Relaxed structures from a DFT study of these cases, among others:
- the reaction O(surface) + H2S(g) → S(surface) + H2O(g) on initially bare monoclinic ZrO2(-111), after replacing 0.8 O per nm² by S
- the reaction O(surface) + 1/2 S2(g) → S(surface) + 1/2 O2(g) on initially bare monoclinic ZrO2(-111), after replacing 0.8 O per nm² by S
- the reaction O(surface) + H2S(g) → S(surface) + H2O(g) on initially bare monoclinic ZrO2(-111), after replacing 1.5 O per nm² by S
- the reaction O(surface) + 1/2 S2(g) → S(surface) + 1/2 O2(g) on initially bare monoclinic ZrO2(-111), after replacing 1.5 O per nm² by S
- the reaction O(surface) + H2S(g) → S(surface) + H2O(g) on initially bare monoclinic ZrO2(-111), after replacing 3.0 O per nm² by S
- the reaction O(surface) + 1/2 S2(g) → S(surface) + 1/2 O2(g) on initially bare monoclinic ZrO2(-111), after replacing 3.0 O per nm² by S
- the reaction O(surface) + H2S(g) → S(surface) + H2O(g) on initially bare monoclinic ZrO2(-111), after replacing 5.3 O per nm² by S
- the reaction O(surface) + 1/2 S2(g) → S(surface) + 1/2 O2(g) on initially bare monoclinic ZrO2(-111), after replacing 5.3 O per nm² by S

They can include metastable forms and reference structures, such as a clean host or a free molecule. Learned potentials proposed many of the starting structures, and made any amorphous part.

The surface at one coverage (O71SZr36), relaxed in r2SCAN+rVV10 with the first 36 atoms held:
108
Lattice="11.9703 0 0 -4.9808 11.1149 0 0 0 28" pbc="T T F"
O 8.003 3.232 2
O 2.352 6.937 2
O -3.298 10.642 2
O 10.682 0.442 2.446
O 5.031 4.147 2.446
O -0.619 7.852 2.446
O 4.436 0.532 2.537
O -1.214 4.237 2.537
O 5.106 7.942 2.537
O 8.232 0.659 2.926
Zr 9.528 2.347 2.899
O 2.582 4.364 2.926
Zr 3.877 6.052 2.899
O -3.069 8.069 2.926
Zr -1.773 9.757 2.899
O 1.8 2.027 3.142
O 8.12 5.732 3.142
O 2.47 9.437 3.142
Zr 3.832 2.599 3.155
Zr -1.819 6.304 3.155
Zr 4.501 10.009 3.155
Zr 6.307 0.128 3.431
Zr 0.589 0.353 3.428
Zr 0.657 3.833 3.431
Zr 6.909 4.058 3.428
Zr 6.976 7.538 3.431
Zr 1.258 7.763 3.428
O 5.876 2.143 3.948
O 0.226 5.848 3.948
O 6.546 9.553 3.948
O -0.562 2.257 4.149
O 5.758 5.962 4.149
O 0.108 9.667 4.149
O 8.593 3.098 4.498
O 2.943 6.803 4.498
O -2.708 10.508 4.498
O 3.776 2.962 5.133
O -1.873 6.665 5.137
O 4.443 10.368 5.141
O 6.696 0.211 5.512
O 1.038 3.922 5.51
O 7.366 7.618 5.514
O 0.241 0.306 5.737
O 6.564 4.007 5.743
O 0.916 7.722 5.738
Zr 5.542 2.066 6.048
Zr -0.111 5.777 6.047
Zr 6.208 9.478 6.048
O 4.246 0.474 6.181
O -1.402 4.18 6.211
O 4.922 7.879 6.19
Zr -0.279 2.294 6.294
Zr 6.044 5.99 6.291
Zr 0.393 9.707 6.288
Zr 8.62 3.595 6.531
Zr 2.971 7.324 6.515
Zr -2.684 11.027 6.512
O 9.742 1.721 6.598
O 4.09 5.428 6.606
O -1.558 9.133 6.613
Zr 2.798 3.836 6.744
Zr 8.458 0.132 6.774
Zr -2.851 7.539 6.751
O 1.769 1.9 7.07
O 8.111 5.584 7.083
O 2.449 9.314 7.089
O 7.29 1.972 7.29
O 1.642 5.69 7.288
O -4.003 9.395 7.29
O 4.541 2.929 7.661
O -1.087 6.646 7.668
O 5.239 10.334 7.669
O -0.281 2.804 8.325
O 6.076 6.512 8.306
O 0.425 10.265 8.302
O 3.269 7.336 8.639
O -2.393 11.047 8.645
O 8.921 3.599 8.703
O 2.457 3.78 8.847
O -3.186 7.478 8.85
O 8.176 0.092 8.889
Zr 1.409 1.852 9.377
Zr 7.586 2.092 9.408
Zr 7.766 5.546 9.371
Zr 2.042 5.795 9.36
Zr 2.102 9.282 9.377
Zr -3.609 9.484 9.366
Zr 4.463 3.315 9.641
O 6.492 3.899 9.584
Zr -1.138 7.062 9.641
O 0.895 7.623 9.59
O 0.226 0.154 9.685
Zr 5.21 10.596 9.68
O 5.706 1.562 9.887
Zr -1.139 3.669 9.93
O 0.133 5.323 9.945
Zr 5.127 7.21 9.915
O 6.445 8.905 9.885
Zr -0.54 10.973 9.902
O 3.283 1.756 10.35
O 3.896 5.375 10.278
O -2.325 5.513 10.339
O -1.742 9.089 10.27
O 3.979 9.09 10.361
O 0.417 2.761 10.788
O 6.669 6.342 10.806
O 1 10.096 10.794
S 9.467 1.675 11.072

The surface at one coverage (O70S2Zr36), relaxed in r2SCAN+rVV10 with the first 36 atoms held:
108
Lattice="11.9703 0 0 -4.9808 11.1149 0 0 0 28" pbc="T T F"
O 8.003 3.232 2
O 2.352 6.937 2
O -3.298 10.642 2
O 10.682 0.442 2.446
O 5.031 4.147 2.446
O -0.619 7.852 2.446
O 4.436 0.532 2.537
O -1.214 4.237 2.537
O 5.106 7.942 2.537
O 8.232 0.659 2.926
Zr 9.528 2.347 2.899
O 2.582 4.364 2.926
Zr 3.877 6.052 2.899
O -3.069 8.069 2.926
Zr -1.773 9.757 2.899
O 1.8 2.027 3.142
O 8.12 5.732 3.142
O 2.47 9.437 3.142
Zr 3.832 2.599 3.155
Zr -1.819 6.304 3.155
Zr 4.501 10.009 3.155
Zr 6.307 0.128 3.431
Zr 0.589 0.353 3.428
Zr 0.657 3.833 3.431
Zr 6.909 4.058 3.428
Zr 6.976 7.538 3.431
Zr 1.258 7.763 3.428
O 5.876 2.143 3.948
O 0.226 5.848 3.948
O 6.546 9.553 3.948
O -0.562 2.257 4.149
O 5.758 5.962 4.149
O 0.108 9.667 4.149
O 8.593 3.098 4.498
O 2.943 6.803 4.498
O -2.708 10.508 4.498
O 3.772 2.962 5.136
O -1.873 6.669 5.133
O 4.444 10.37 5.14
O 6.699 0.203 5.514
O 1.041 3.918 5.51
O 7.36 7.619 5.512
O 0.246 0.315 5.736
O 6.564 4.009 5.74
O 0.919 7.719 5.743
Zr 5.54 2.065 6.047
Zr -0.11 5.774 6.045
Zr 6.207 9.481 6.045
O 4.248 0.469 6.173
O -1.406 4.181 6.194
O 4.92 7.881 6.205
Zr -0.277 2.3 6.292
Zr 6.044 5.992 6.294
Zr 0.395 9.701 6.29
Zr 8.617 3.599 6.524
Zr 2.973 7.305 6.528
Zr -2.682 11.034 6.509
O 9.744 1.721 6.598
O 4.093 5.426 6.594
O -1.557 9.133 6.612
Zr -2.852 7.543 6.74
Zr 8.457 0.135 6.768
Zr 2.806 3.84 6.76
O 1.77 1.91 7.089
O 8.102 5.588 7.083
O 2.464 9.298 7.104
O 7.291 1.977 7.284
O 1.636 5.681 7.283
O -4.007 9.401 7.282
O 4.548 2.913 7.661
O -1.108 6.635 7.661
O 5.242 10.34 7.667
O -0.275 2.846 8.316
O 6.05 6.507 8.318
O 0.435 10.266 8.298
O -2.379 11.035 8.626
O 8.926 3.587 8.691
O 3.29 7.281 8.687
O -3.194 7.498 8.839
O 8.177 0.108 8.88
O 2.518 3.816 8.877
Zr 1.407 1.879 9.377
Zr 7.597 2.097 9.403
Zr 7.741 5.553 9.37
Zr 1.951 5.816 9.397
Zr 2.111 9.278 9.372
Zr -3.602 9.505 9.353
O 0.854 7.642 9.523
O 0.231 0.196 9.639
O 6.494 3.885 9.618
Zr -1.181 7.072 9.63
Zr 4.489 3.207 9.671
Zr 5.209 10.659 9.668
O 5.723 1.517 9.884
Zr -1.166 3.676 9.923
O 0.076 5.347 9.949
Zr 5.176 7.326 9.93
O 6.461 8.979 9.929
Zr -0.544 10.931 9.905
O -2.354 5.513 10.327
O -1.752 9.094 10.278
O 3.992 9.152 10.336
O 3.281 1.687 10.351
O 0.407 2.783 10.777
O 6.739 6.432 10.788
O 1.006 10.065 10.795
S 9.464 1.693 11.082
S 3.799 5.377 11.085

The surface at one coverage (O68S4Zr36), relaxed in r2SCAN+rVV10 with the first 36 atoms held:
108
Lattice="11.9703 0 0 -4.9808 11.1149 0 0 0 28" pbc="T T F"
O 8.003 3.232 2
O 2.352 6.937 2
O -3.298 10.642 2
O 10.682 0.442 2.446
O 5.031 4.147 2.446
O -0.619 7.852 2.446
O 4.436 0.532 2.537
O -1.214 4.237 2.537
O 5.106 7.942 2.537
O 8.232 0.659 2.926
Zr 9.528 2.347 2.899
O 2.582 4.364 2.926
Zr 3.877 6.052 2.899
O -3.069 8.069 2.926
Zr -1.773 9.757 2.899
O 1.8 2.027 3.142
O 8.12 5.732 3.142
O 2.47 9.437 3.142
Zr 3.832 2.599 3.155
Zr -1.819 6.304 3.155
Zr 4.501 10.009 3.155
Zr 6.307 0.128 3.431
Zr 0.589 0.353 3.428
Zr 0.657 3.833 3.431
Zr 6.909 4.058 3.428
Zr 6.976 7.538 3.431
Zr 1.258 7.763 3.428
O 5.876 2.143 3.948
O 0.226 5.848 3.948
O 6.546 9.553 3.948
O -0.562 2.257 4.149
O 5.758 5.962 4.149
O 0.108 9.667 4.149
O 8.593 3.098 4.498
O 2.943 6.803 4.498
O -2.708 10.508 4.498
O 3.763 2.938 5.133
O -1.88 6.662 5.134
O 4.439 10.359 5.133
O 6.688 0.198 5.516
O 1.038 3.909 5.509
O 7.36 7.604 5.513
O 0.25 0.311 5.735
O 6.568 4.016 5.733
O 0.918 7.726 5.742
Zr 5.542 2.071 6.046
Zr -0.116 5.772 6.045
Zr 6.209 9.475 6.044
O -1.403 4.175 6.205
O 4.92 7.88 6.216
O 4.262 0.466 6.262
Zr -0.272 2.291 6.29
Zr 6.044 5.992 6.292
Zr 0.397 9.704 6.321
Zr 8.618 3.597 6.523
Zr 2.966 7.302 6.513
Zr -2.686 11.009 6.521
O 9.746 1.72 6.577
O 4.079 5.435 6.564
O -1.554 9.131 6.597
Zr 2.801 3.848 6.747
Zr 8.463 0.143 6.751
Zr -2.845 7.542 6.756
O 1.783 1.889 7.101
O 8.102 5.586 7.11
O 2.45 9.301 7.109
O 7.291 1.98 7.27
O 1.632 5.686 7.275
O -4.008 9.386 7.265
O 4.561 2.989 7.627
O 5.239 10.346 7.649
O -1.096 6.632 7.657
O -0.28 2.813 8.317
O 6.023 6.465 8.327
O 0.404 10.152 8.412
O 8.923 3.534 8.68
O 3.272 7.279 8.678
O -2.38 10.976 8.678
O 8.183 0.105 8.85
O 2.508 3.824 8.857
O -3.146 7.514 8.856
Zr 1.395 1.869 9.377
Zr 7.601 2.078 9.409
Zr 7.726 5.547 9.385
Zr 1.943 5.805 9.398
Zr 2.136 9.213 9.352
Zr -3.697 9.503 9.393
O 0.186 0.203 9.607
Zr 4.485 3.264 9.632
O 0.853 7.607 9.592
O 5.672 1.559 9.687
O 6.516 3.885 9.676
Zr -1.169 6.962 9.661
Zr 5.17 10.665 9.655
Zr -1.189 3.614 9.926
O 0.072 5.278 9.916
Zr 5.152 7.309 9.934
O 6.407 8.973 9.89
Zr -0.571 11.064 9.92
O 3.28 1.757 10.335
O -2.365 5.433 10.322
O 3.998 9.125 10.308
O 0.402 2.752 10.782
O 6.74 6.456 10.786
S 9.45 1.669 11.098
S 3.782 5.385 11.092
S -1.898 9.064 11.088
S 1.243 10.243 11.398

The surface at one coverage (O65S7Zr36), relaxed in r2SCAN+rVV10 with the first 36 atoms held:
108
Lattice="11.9703 0 0 -4.9808 11.1149 0 0 0 28" pbc="T T F"
O 8.003 3.232 2
O 2.352 6.937 2
O -3.298 10.642 2
O 10.682 0.442 2.446
O 5.031 4.147 2.446
O -0.619 7.852 2.446
O 4.436 0.532 2.537
O -1.214 4.237 2.537
O 5.106 7.942 2.537
O 8.232 0.659 2.926
Zr 9.528 2.347 2.899
O 2.582 4.364 2.926
Zr 3.877 6.052 2.899
O -3.069 8.069 2.926
Zr -1.773 9.757 2.899
O 1.8 2.027 3.142
O 8.12 5.732 3.142
O 2.47 9.437 3.142
Zr 3.832 2.599 3.155
Zr -1.819 6.304 3.155
Zr 4.501 10.009 3.155
Zr 6.307 0.128 3.431
Zr 0.589 0.353 3.428
Zr 0.657 3.833 3.431
Zr 6.909 4.058 3.428
Zr 6.976 7.538 3.431
Zr 1.258 7.763 3.428
O 5.876 2.143 3.948
O 0.226 5.848 3.948
O 6.546 9.553 3.948
O -0.562 2.257 4.149
O 5.758 5.962 4.149
O 0.108 9.667 4.149
O 8.593 3.098 4.498
O 2.943 6.803 4.498
O -2.708 10.508 4.498
O 3.755 2.882 5.131
O -1.91 6.591 5.124
O 4.411 10.302 5.143
O 6.672 0.172 5.519
O 1.029 3.87 5.513
O 7.329 7.598 5.504
O 0.259 0.321 5.728
O 6.577 4.018 5.715
O 0.934 7.729 5.715
Zr 5.548 2.058 6.051
Zr -0.105 5.77 6.068
Zr 6.196 9.482 6.072
Zr -0.274 2.272 6.327
Zr 6.058 5.984 6.303
Zr 0.397 9.685 6.318
O 4.281 0.469 6.398
O -1.361 4.165 6.368
O 4.945 7.882 6.394
O 9.723 1.743 6.491
Zr 8.613 3.587 6.493
O 4.095 5.439 6.487
Zr 2.954 7.271 6.526
O -1.582 9.18 6.486
Zr -2.7 10.988 6.513
Zr 2.832 3.863 6.708
Zr -2.844 7.581 6.7
Zr 8.463 0.15 6.753
O 1.799 1.88 7.137
O 8.104 5.584 7.101
O 7.314 1.979 7.243
O 1.679 5.667 7.227
O 2.434 9.265 7.162
O -3.997 9.384 7.242
O -1.03 6.902 7.518
O 4.641 3.079 7.589
O 5.275 10.55 7.609
O 5.987 6.206 8.42
O -0.342 2.387 8.48
O 0.303 9.906 8.463
O 8.864 3.554 8.661
O 3.153 7.168 8.725
O -2.57 10.947 8.738
O 8.124 0.056 8.841
O 2.558 3.732 8.782
O -3.139 7.423 8.778
O -0.128 5.14 9.046
Zr 1.536 1.812 9.334
Zr 7.772 5.451 9.331
O 6.231 8.915 9.281
Zr 7.582 2.035 9.413
Zr 2.044 9.055 9.379
O 5.658 1.472 9.502
Zr 1.825 5.588 9.483
Zr -1.174 6.915 9.536
Zr -3.761 9.333 9.471
Zr 4.544 3.243 9.605
Zr 5.051 10.604 9.645
O 6.556 3.829 9.822
Zr -1.237 3.626 9.858
Zr 5.053 7.293 9.851
O 0.844 7.4 9.87
Zr -0.59 10.983 9.928
O 3.353 1.715 10.315
O -2.303 5.402 10.307
O 3.942 9.072 10.319
S 0.271 0.109 10.84
S -1.821 8.942 11.035
S 9.388 1.698 11.086
S 3.844 5.301 11.056
S 0.823 3.493 11.238
S 7.007 6.799 11.289
S 1.241 10.262 11.385

The surface at one coverage (O63S9Zr36), relaxed in r2SCAN+rVV10 with the first 36 atoms held:
108
Lattice="11.9703 0 0 -4.9808 11.1149 0 0 0 28" pbc="T T F"
O 8.003 3.232 2
O 2.352 6.937 2
O -3.298 10.642 2
O 10.682 0.442 2.446
O 5.031 4.147 2.446
O -0.619 7.852 2.446
O 4.436 0.532 2.537
O -1.214 4.237 2.537
O 5.106 7.942 2.537
O 8.232 0.659 2.926
Zr 9.528 2.347 2.899
O 2.582 4.364 2.926
Zr 3.877 6.052 2.899
O -3.069 8.069 2.926
Zr -1.773 9.757 2.899
O 1.8 2.027 3.142
O 8.12 5.732 3.142
O 2.47 9.437 3.142
Zr 3.832 2.599 3.155
Zr -1.819 6.304 3.155
Zr 4.501 10.009 3.155
Zr 6.307 0.128 3.431
Zr 0.589 0.353 3.428
Zr 0.657 3.833 3.431
Zr 6.909 4.058 3.428
Zr 6.976 7.538 3.431
Zr 1.258 7.763 3.428
O 5.876 2.143 3.948
O 0.226 5.848 3.948
O 6.546 9.553 3.948
O -0.562 2.257 4.149
O 5.758 5.962 4.149
O 0.108 9.667 4.149
O 8.593 3.098 4.498
O 2.943 6.803 4.498
O -2.708 10.508 4.498
O 3.748 2.891 5.137
O -1.898 6.583 5.133
O 4.4 10.285 5.128
O 6.658 0.193 5.508
O 1.02 3.885 5.52
O 7.348 7.571 5.507
O 0.264 0.307 5.723
O 6.58 4.019 5.726
O 0.929 7.73 5.708
Zr 5.531 2.07 6.076
Zr -0.109 5.772 6.059
Zr 6.207 9.473 6.074
Zr -0.268 2.271 6.316
Zr 6.05 5.971 6.315
Zr 0.399 9.689 6.291
O 4.272 0.469 6.405
O -1.361 4.169 6.405
O 4.963 7.865 6.377
O 9.723 1.768 6.478
Zr 8.612 3.574 6.515
O 4.07 5.467 6.495
Zr 2.967 7.309 6.497
O -1.57 9.14 6.473
Zr -2.701 10.96 6.522
Zr 8.466 0.165 6.715
Zr 2.813 3.869 6.732
Zr -2.818 7.55 6.719
O 1.786 1.854 7.132
O 8.121 5.586 7.117
O 2.433 9.304 7.109
O 1.674 5.715 7.24
O 7.327 1.976 7.254
O -3.99 9.332 7.252
O 5.289 10.609 7.521
O 4.603 3.168 7.577
O -1.012 6.803 7.588
O 0.297 9.853 8.42
O -0.355 2.416 8.452
O 5.986 6.004 8.487
O 3.192 7.33 8.697
O -2.548 10.872 8.7
O 8.739 3.587 8.762
O 2.451 3.762 8.807
O -3.095 7.374 8.813
O 3.185 11.096 8.808
O 6.083 8.827 9.044
O 5.551 1.508 9.188
Zr 1.401 1.607 9.32
Zr 7.83 5.48 9.312
Zr 2.068 9.172 9.325
O -0.049 5.177 9.405
Zr 1.892 5.741 9.393
Zr 7.519 1.919 9.481
Zr -3.895 9.239 9.486
Zr 4.374 3.2 9.605
Zr -1.08 7.011 9.634
Zr 5.175 10.669 9.57
Zr -0.627 11.02 9.808
Zr 5.101 7.246 9.917
O 0.897 7.536 9.884
O -4.804 11.08 9.892
Zr -1.172 3.492 9.999
O 3.272 1.67 10.277
S 6.551 3.792 10.838
S -1.851 9.057 11.037
S 9.461 1.548 11.056
S 3.69 5.341 11.064
S 3.952 9.141 11.131
S -2.329 5.447 11.154
S 7.112 7.259 11.256
S 1.245 10.628 11.291
S 0.657 2.817 11.383

The surface at one coverage (O58S14Zr36), relaxed in r2SCAN+rVV10 with the first 36 atoms held:
108
Lattice="11.9703 0 0 -4.9808 11.1149 0 0 0 28" pbc="T T F"
O 8.003 3.232 2
O 2.352 6.937 2
O -3.298 10.642 2
O 10.682 0.442 2.446
O 5.031 4.147 2.446
O -0.619 7.852 2.446
O 4.436 0.532 2.537
O -1.214 4.237 2.537
O 5.106 7.942 2.537
O 8.232 0.659 2.926
Zr 9.528 2.347 2.899
O 2.582 4.364 2.926
Zr 3.877 6.052 2.899
O -3.069 8.069 2.926
Zr -1.773 9.757 2.899
O 1.8 2.027 3.142
O 8.12 5.732 3.142
O 2.47 9.437 3.142
Zr 3.832 2.599 3.155
Zr -1.819 6.304 3.155
Zr 4.501 10.009 3.155
Zr 6.307 0.128 3.431
Zr 0.589 0.353 3.428
Zr 0.657 3.833 3.431
Zr 6.909 4.058 3.428
Zr 6.976 7.538 3.431
Zr 1.258 7.763 3.428
O 5.876 2.143 3.948
O 0.226 5.848 3.948
O 6.546 9.553 3.948
O -0.562 2.257 4.149
O 5.758 5.962 4.149
O 0.108 9.667 4.149
O 8.593 3.098 4.498
O 2.943 6.803 4.498
O -2.708 10.508 4.498
O 3.713 2.874 5.133
O -1.843 6.641 5.14
O 4.394 10.284 5.145
O 6.636 0.136 5.502
O 1.036 3.898 5.516
O 7.321 7.649 5.486
O 0.255 0.283 5.722
O 6.494 3.981 5.674
O 0.947 7.692 5.784
Zr 5.552 2.037 6.068
Zr -0.116 5.761 6.104
Zr 6.163 9.47 6.076
Zr -0.292 2.265 6.229
Zr 6.093 5.958 6.206
O 9.723 1.708 6.349
Zr 0.378 9.671 6.306
O 4.246 0.433 6.43
O -1.352 4.131 6.425
O 4.968 7.813 6.419
Zr 8.548 3.569 6.48
O 4.053 5.432 6.519
O -1.589 9.125 6.542
Zr -2.709 10.932 6.51
Zr 2.966 7.243 6.584
Zr 2.827 3.834 6.746
O 8.125 5.602 6.745
Zr 8.448 0.2 6.768
Zr -2.871 7.465 6.777
O 7.335 1.966 7.076
O 2.447 9.327 7.127
O 1.708 1.867 7.187
O -4.014 9.336 7.3
O 1.623 5.634 7.438
O 4.561 3.02 7.593
O 5.2 10.456 7.625
O -1.071 6.745 7.664
O 0.385 9.909 8.474
O 3.311 7.524 8.736
O -2.546 10.921 8.744
S -0.793 1.917 8.768
S 5.997 5.424 8.823
O 2.539 3.609 8.857
O -3.22 7.317 8.91
O 8.177 0.076 9.005
S 8.606 3.623 9.2
O 5.7 1.534 9.322
O 6.157 8.848 9.349
Zr 2.206 9.227 9.269
Zr 1.621 1.669 9.386
O -0.428 4.961 9.501
Zr -3.768 9.239 9.464
Zr 4.546 3.268 9.632
Zr 1.581 5.248 9.693
Zr -1.38 6.787 9.699
Zr 5.284 10.711 9.691
Zr -0.591 11.025 9.852
Zr 4.897 7.336 10.129
Zr 7.39 1.463 10.414
O 3.427 1.673 10.364
S 0.897 7.457 10.587
Zr -1.276 3.468 10.763
Zr 7.478 5.163 10.884
S -1.801 9.006 10.998
S -4.529 11.045 11.011
S 3.635 5.309 11.162
S 3.879 9.253 11.272
S 1.057 3.296 11.441
S 1.182 10.7 11.532
S 9.555 1.427 11.721
S 6.212 3.303 11.793
S 6.753 7.224 11.835
S -2.219 5.511 11.884
